Computed values

2H-MoTe2 (P63/mmc) with Os on 4.17% of the Mo sites (5.4×10²⁰ cm⁻³), bulk layered crystal, periodic array of neutral dopants, at the undoped r2SCAN+rVV10 lattice, a competing form, site symmetry -6m2 / r2SCAN+rVV10 (remark: not checked against measurements) / relative energy with respect to the preferred configuration with site symmetry mm2: 0.31 eV / mean radius R_1 of the first coordination shell of Os: 2.672 Å / distance of Os from the ideal lattice position: 0.00 Å / magnetic moment per dopant atom: 1.81 μ_B
Co atom inserted into amorphous Si4O5N2, charge state 0, averaged over cells / r2SCAN+rVV10 on r2SCAN geometries (remark: not checked against measurements; a learned potential made the glass; charge or spin leaves the guest in some cells; an electronic state is unsure; a lower path may be missing) / migration barrier over 10 Å from the lowest-energy site: 2.17 eV
vitreous Na2Si2O5, reaction Na-O + H2 → Na-H + H-O of one molecule with one Na-O bond, for cleavage of one typical Na–O bond of length 2.24 Å, Na center bound to 5 O, departing O bound to 1 Si and 3 Na, angles at O of 86°, 116° and 120° to the bond / r2SCAN on r2SCAN+rVV10 geometries (remark: barely checked against measurements; a learned potential made the glass; other bonds change too; probably about 0.2 eV too low, to judge by coupled cluster on molecules; the search is unsure in glasses with a metal; the attacked bond doesn't fully break) / ΔE‡ relative to the molecule's lowest minimum beside the bond: 0.77 eV
heavily doped InSb (F-43m) with 3.12% substitution of In by Si ([Si] = 4.5×10²⁰ cm⁻³), neutral dopants in a periodic supercell, lattice constants fixed at the undoped r2SCAN+rVV10 values, without SOC / LAK on r2SCAN geometries (remark: the same calculation in HSE06 missed its lab check) / calculated carrier-induced bandgap shift at matched electron density (undoped host, uniform neutralising background): -0.005 eV
cleavage of the In–O bond by HF in water for the In(OH)F(H2O)-OIn(OH)2(H2O) cluster model of In2O3, 1 M etchant, 3 more waters treated explicitly, bond from the metal to the incoming group forms first / ωB97M-V/C-PCM//B3LYP-D4 (remark: this method missed its lab check; the metal has fewer neighbors than in many solids, so may react far more easily than its film; the metal may hold too few waters; ωB97M-V's barriers on metals are below measured ones; forms with a further bridge, which can be much lower, were left out) / maximum Gibbs energy rise from the reactants or any minimum to a later transition state at 25 °C: 48.6 kJ mol⁻¹ / log10 of the Eyring rate constant per bond (s⁻¹) at 25 °C and 1 M etchant: 4.3
gaseous SnCl4(OH2), name: aquatetrachlorotin / G0W0@ωB97X-D3(BJ)//ωB97X-D3(BJ) / ionization energy of occupied level 1, counted from the highest, degenerate levels grouped: 11.6 eV
monoclinic (P21/c) ZrO2 with Al on 12.5% of the cation sites and compensating vacancies on 3.12% of the O sites, clamped to the polar phase's (001) plane at -2% biaxial strain, in its own lowest orientation, one quasi-random Zr28Al4O62 cell / r2SCAN+rVV10 / ρ: 5.701 g/cm³ / effective frequency of the polar phonons: 323 cm⁻¹
In-Ga-Zn oxide (amorphous, 3:1:1 metal atomic ratio), In atom (bonded to 6 O at 2.05 to 2.40 Å), sample 6, generated by quenching, no defect introduced / r2SCAN (remark: such values missed their lab check, which had only other elements; a learned potential made the glass) / ¹¹⁵In NMR quadrupolar coupling parameter C_Q: -205 MHz / electric field gradient asymmetry parameter: 0.69